With r2SCAN+rVV10, we obtain for bis(2,4-dimethylpentadienyl)ruthenium adsorbed on amorphous SiO2 with 4.1 OH per nm² (1.45 nm² cell) (remark: one patch of a glass that a learned potential made; the slab has a lower form) a change in the cell's dipole moment on adsorption (positive if its positive end points outward) of 0.36 e Å, a zero-point correction to the adsorption energy of 0.05 eV and a harmonic entropy of adsorption (250 °C, 1 bar) of -192 J/(mol K).

With r2SCAN+rVV10, we obtain for monoclinic (P21/c) Hf0.5Zr0.5O2 with Ge on 6.25% of the cation sites and uncompensated vacancies on 3.12% of the O sites (stress-free, one quasi-random Hf15Zr15Ge2O62 cell) a density of 7.736 g/cm³ and an effective polar phonon frequency of 339 cm-1.

With scalar-relativistic MP2, we obtain for an isolated pair of neutral Be and Lu atoms (lowest electronic state found, relative to the separate atoms) (remark: not checked against measurements; less sure, as one determinant describes the pair poorly) an interaction energy (1.3 Å apart) of 11.90 eV, an interaction energy (1.4 Å apart) of 8.710 eV, an interaction energy (1.5 Å apart) of 6.602 eV and an interaction energy (1.6 Å apart) of 4.896 eV.

With binary-encounter-Bethe (BEB) theory on Hartree-Fock orbitals with an ωB97M-V threshold, we obtain for gaseous (CH2SiH2)2 (name: 1,3-disilacyclobutane) (remark: not checked against measurements) a total electron-impact ionization cross section at 70 eV of 13.0 Å², a total electron-impact ionization cross section at 100 eV of 12.2 Å², a total electron-impact ionization cross section at 200 eV of 9.28 Å², a total electron-impact ionization cross section at 500 eV of 5.24 Å² and a total electron-impact ionization cross section at 1000 eV of 3.13 Å².

Calculations on the reaction Al(N(CH3)2)Cl2* → Al(N(CH3)2)Cl* + Cl* on Al-terminated θ-CuAl2(001) with r2SCAN+rVV10//rev-vdW-DF2 (remark: this method puts whole depositions too far uphill) yield a reaction energy (each species adsorbed separately) of 0.15 eV.

With LAK ΔSCF on r2SCAN geometries, we obtain for a Ga atom (neighbours O at 1.81, 1.84, 1.87 and 1.87 Å; nearest metal Ga at 3.10 Å; 3.6 Å from the defect) at an O vacancy (charge +2; the missing O was bonded to 1 In and 2 Ga; nearest metals Ga at 1.8 Å, Ga at 2.2 Å, In at 2.7 Å, Ga at 3.5 Å and Ga at 3.5 Å) in amorphous In-Ga oxide (In:Ga = 1:2) (remark: not checked against measurements; a learned potential made the glass; includes a lasting rearrangement of the glass; without the cell's charged background, about 0.2 eV higher per unit of positive charge) a core-level Ga 2p binding-energy shift (relative to its element's mean in the defect-free film) of -0.43 eV.

Calculations on gaseous RuO3(OSi(OSiH3)3)F with ωB97X-D3(BJ) (remark: a species has a lower, rearranged form) yield a dipole moment of 2.43 D.

Calculations on the gas-phase reaction Al(CH3CH(CH2)CH3)2(CH3) → Al(CH3CH(CH2)CH3)(CH3)2 + CH3CHCH2 with PBE0-D3(BJ) (remark: not checked against measurements) yield a reaction enthalpy at 298 K of 88.5 kJ/mol and a reaction entropy at 298 K and 1 bar of 195 J/(mol K).

Calculations on N/RuAl(110) with 16.0 N atoms nm⁻² adsorbed on the originally clean surface (1.00 nm² cell) with r2SCAN+rVV10 (remark: a rebuilt layer, which a real surface needn't reach; r2SCAN+rVV10's magnetism here may be an artefact) yield a number of broken back bonds in the cell of 39.

Calculations on Y-doped polar orthorhombic Hf0.5Zr0.5O2 (Pca2₁) with Y on 6.25% of cation sites and charge-compensating vacancies on 1.56% of O sites ((001) film at -2% biaxial strain, one quasi-random Hf15Zr15Y2O63 cell, single domain, axis 1 the long one and 3 along the polarization as counted from fluorite) with DFT (PBEsol) (remark: not checked against measurements) yield an elastic constant C11 of 419 GPa, an elastic constant C22 of 379 GPa, an elastic constant C33 of 400 GPa, an elastic constant C23 of 145 GPa, an elastic constant C13 of 140 GPa and an elastic constant C12 of 193 GPa.

Calculations on gaseous ZnH(tBu)⁺ (doublet, cation of: (tert-butyl)hydridozinc) with ωB97X-D3(BJ) yield a Zn-H distance (center to ligand) of 1.522 Å, a Zn-C distance (center to ligand) of 2.143 Å and a C-Zn-H angle of 180 degrees.

Calculations on the reaction PtF3(g) + e⁻ → PtF2⁺(g) + F(g) + 2e⁻ with CCSD(T)//ωB97X-D3(BJ) (remark: not checked against measurements) yield a thermochemical threshold energy at 0 K of 13.72 eV.

Calculations on the unimolecular gas-phase decomposition of W(CF3)Cl5 to WCl5 + CF3 with PBE0-D3(BJ)//ωB97X-D3(BJ) (remark: not checked against measurements) yield a bond dissociation energy at 0 K of 0.79 eV.

Calculations on a 5-atom Ni cluster on the bare m-HfO2(-111) surface (lowest form found, unreacted with the surface) with DFT (PBEsol) (remark: the same calculation in r2SCAN+rVV10 missed its lab check; rests on an intact structure that is metastable against reacting with the surface) yield a binding energy per atom against isolated adatoms (positive if bound) of 1.51 eV and an energy to detach one atom as an isolated adatom of 2.20 eV.

With scalar-relativistic MP2, we obtain for a single gas-phase pair of neutral Ge and Mo atoms (lowest electronic state found, classical scattering by the repulsive part of the potential, by centre-of-mass energy) (remark: not checked against measurements) a momentum-transfer cross section (at 100 eV) of 4.35 Å², a momentum-transfer cross section (at 300 eV) of 2.70 Å² and a momentum-transfer cross section (at 1000 eV) of 1.46 Å².

Calculations on the elementary step H2* + Cl* → HCl* + H* on Mo3Si(110) with Si termination with RPBE//rev-vdW-DF2 (remark: the top lies below the separated reactants or products) yield an activation barrier from the separately adsorbed reactants of 0.91 eV.